Within DFT (PBE), In$_3$GaP$_3$As [Pm] is found to have a density of 4.691 g/cm³, a mean distance to the nearest neighbour of 2.502 Å, a lattice constant a of 7.230 Å, a lattice constant b of 4.171 Å, a lattice constant c of 7.245 Å and a β of the conventional cell of 109.5 °.